BCuSSe (Cc, #9)
functional: DFT-r2SCAN
vibrational free energy (50 K): 55 meV/atom
vibrational free energy (100 K): 53 meV/atom
vibrational free energy (200 K): 41 meV/atom
vibrational free energy (298 K): 20 meV/atom
vibrational free energy (600 K): -81 meV/atom
vibrational free energy (1000 K): -271 meV/atom

GeOS$_2$Sr (P2$_1$2$_1$2$_1$, #19)
functional: DFT-r2SCAN
highest polar longitudinal frequency: 834 cm-1